Computed values

r²SCAN run on baddeleyite (ZrO2), C atom occupying an O lattice site complexed with a Ga atom occupying a Zr lattice site, charge state +3, 3-fold coordinated O site, C1 symmetry finished: mean distance from C to 2 O neighbours (for the defect's C) = 1.272 Å, net spin moment = 0 μB